1. NiSeS in P213: HSE06 theoretical Eg (direct) 2.04 eV
2. tetragonal Ba8As5Cl in I-4, tetragonal: HSE06 theoretical Eg (direct) 1.66 eV, theoretical Eg (with SOC) 1.59 eV
3. monoclinic Sr3Zn2P4 in C2/m, monoclinic: GW (G0W0 from HSE06) theoretical Eg (direct) 0.66 eV, Z factor at the valence band edge 0.78, quasi-particle pole strength at the conduction band bottom 0.79
4. monoclinic C13H21NO2S2 in P21, monoclinic: HSE06 theoretical Eg (direct) 5.09 eV, theoretical Eg (with SOC) 5.03 eV
5. monoclinic CH4LaNaO7P2 in P21/c, monoclinic: HSE06 theoretical Eg (direct) 7.05 eV, theoretical Eg (with SOC) 7.02 eV
6. orthorhombic C2H7IN6 in Pna21, orthorhombic: HSE06 theoretical Eg (direct) 4.11 eV, theoretical Eg (with SOC) 3.91 eV, theoretical min. direct gap (incl. SOC) 3.91 eV
7. monoclinic CsHgVBr6 in C2, monoclinic: HSE06 theoretical Eg (direct) 2.55 eV, theoretical Eg (with SOC) 2.39 eV
8. rhombohedral CaSn2I6 in R-3m, rhombohedral: HSE06 theoretical Eg (direct) 2.54 eV, theoretical Eg (with SOC) 2.32 eV, theoretical min. direct gap (incl. SOC) 2.32 eV
9. RbIn5Br6 in C2/m: HSE06 theoretical Eg (direct) 2.19 eV, theoretical Eg (with SOC) 2.12 eV
10. rhombohedral ordered Cs0.5K0.5BF4 in R-3m, rhombohedral: HSE06 theoretical Eg (direct) 10.38 eV, theoretical Eg (with SOC) 10.38 eV
11. rhombohedral KLuO2 in R-3m, rhombohedral: r2SCAN theoretical Eg (direct) 4.30 eV
12. trigonal RbNaTiBr6 in P312, trigonal: r²SCAN+rVV10 theoretical Eg (direct) 2.04 eV
13. Fr4O5Te in I4: HSE06 theoretical Eg (direct) 3.11 eV, theoretical Eg (with SOC) 3.10 eV, theoretical min. direct gap (incl. SOC) 3.10 eV
14. monoclinic Tl2OsBr4Cl2 in C2/m, monoclinic: HSE06 theoretical Eg (direct) 1.41 eV
15. monoclinic Rb2LaDyS4 in P2/m, monoclinic: HSE06 (remark: 4f levels left out) theoretical Eg (direct) 3.29 eV
16. triclinic C8H32N4O16P4 in P-1, triclinic: r²SCAN+rVV10 theoretical Eg (direct) 6.23 eV
17. KNaCuP2O7 in P21/c: r²SCAN+U theoretical Eg (direct) 2.65 eV
18. Rb2TcBr6 in Fm-3m: HSE06 theoretical Eg (direct) 2.59 eV
19. Tl-1212 TlBa2YCu2O7: HSE06 theoretical Eg (direct) 2.63 eV, theoretical Eg (with SOC) 2.46 eV
20. monoclinic SrPt(PO4)2 in C2/c, monoclinic: HSE06 theoretical Eg (direct) 3.77 eV, theoretical Eg (with SOC) 3.55 eV, theoretical min. direct gap (incl. SOC) 3.80 eV
21. monoclinic C3H6N8O3 in P21/c, monoclinic: HSE06 theoretical Eg (direct) 3.73 eV, theoretical Eg (with SOC) 3.73 eV
22. monoclinic C7H16N8O4S2 in C2, monoclinic: HSE06 theoretical Eg (direct) 4.32 eV, theoretical Eg (with SOC) 4.32 eV
23. triclinic Co2Fe3Sn(PO4)6 in P1, triclinic: HSE06 theoretical Eg (direct) 1.04 eV
24. triclinic LiHg2Cl5 in P1, triclinic: HSE06 theoretical Eg (direct) 4.05 eV, theoretical Eg (with SOC) 3.70 eV, theoretical min. direct gap (incl. SOC) 4.05 eV